{"formula": "Au2MgZn", "sg": "P4/mmm", "case": "on the lattice of Au2AgZn", "xc": "DFT-LDA", "theoretical band gap [eV]": 0.0}
{"formula": "tetragonal Ti2CoCu", "sg": "No. 123", "xc": "optB88-vdW", "theoretical band gap [eV]": 0.0}